1. CoNiCu6 intermetallic (space group No. 123): r²SCAN ρ_calc 9.093 g/cm^3, mean nearest-neighbor separation 2.515 Å, lattice constant a 5.050 Å, lattice constant c 3.573 Å, ⟨d⟩ from the Co site to its 12 NNs 2.532 Å
2. ordered Mo0.5W0.5Si2 (space group No. 129), (001)-plane biaxial strain: +2%: AM05 electronic density of states near the Fermi level (within about 0.4 eV) 0.118 states/eV per atom
3. cubic TiLaO3 (space group Pm-3m): GGA-PBEsol frequency of the lowest Γ-point optical mode (negative values denote imaginary frequencies) 73.00 cm⁻¹
4. CClN (space group No. 107): rVV10 second-order elastic constant C11 6.38 GPa, second-order elastic constant C12 8.25 GPa, second-order elastic constant C13 1.46 GPa, second-order elastic constant C33 63.42 GPa, second-order elastic constant C44 -1.43 GPa
5. Bi2Cu2O4SSeZr (space group No. 63): GGA-PBEsol mean atomic volume 14.7 Å^3/atom
6. 3C-SiC (space group F-43m), +2% biaxial strain in the (111) plane, other dimensions held: PBE0 calculated Eg (direct) 6.367 eV [observed: unstrained SiC (3C, F-43m): smallest direct gap 6.0 eV (298 K)]
7. Pd2B (space group P63/mmc): GGA-PBEsol electronic density of states near the Fermi level (within about 0.2 eV) 0.521 states/eV per atom
8. Sc3NiZn2 intermetallic (space group No. 164), at a pressure of 12 GPa: LDA electronic density of states near the Fermi level (within about 0.2 eV) 0.672 states/eV per atom